Computed values

tetragonal LaOBiSe2 in P4/nmm | PBE+D3(BJ) | lowest zone-center optical phonon frequency (negative if imaginary): 21.72 1/cm
monoclinic TaSiC2 in Pm, uniaxial [001] strain of -1.5% | DFT-r2SCAN | calculated bandgap energy: 0.00 eV
stannite Cu2CdSiTe4 | DFT-PBEsol | a-axis length: 6.100 Å | c-axis lattice parameter: 11.79 Å | ρ_calc: 5.892 g/cm^3 | mean nearest-neighbour distance: 2.583 Å | minimum first-shell distance around Si: 2.555 Å | longest Si–neighbour distance in the first coordination sphere: 2.555 Å [lab value: a = 6.12, c = 11.79 Å (tetragonal), density 5.86 g/cm³ (stannite, 300 K, X-ray)]
orthorhombic ordered Ga0.5Al0.5As0.5Sb0.5 in Pmm2, keeping the GaAlPSb lattice | MACE-MPA-0 (machine-learned potential) | K_0: 79 GPa
tetragonal NbRuCoAl in P4mm, (001) biaxial strain, ε_∥ = -2.4%, ε_⊥ = 0 | SevenNet-0 (machine-learned potential) (remark: doubtful: it relaxed to a cell whose proportions differ from the given one's by over 8%) | lowest zone-center optical phonon frequency (negative if imaginary): 109.7 1/cm
hexagonal GaAs in P6_3/mmc | DFT (LDA) (remark: doubtful: it includes the strain energy of another functional's geometry) | total energy per atom referenced to the zinc-blende (B3) structure: 296.9 meV/atom
cubic CsLiWO4 in F-43m | AM05 (remark: without LO-TO splitting) | highest phonon wavenumber at q = 0 (without LO–TO splitting): 990 1/cm
CdPSe3, nanosheet, both in-plane lattice constants changed by +4% | DFT-r2SCAN | VBM depth below vacuum: 6.12 eV